Calculated properties

formula	functional	remark	overall diffusion activation energy (migration plus any defect formation) [eV]
lattice diffusion of Be in Rh	RPBE	the same calculation in r2SCAN missed its lab check	2.78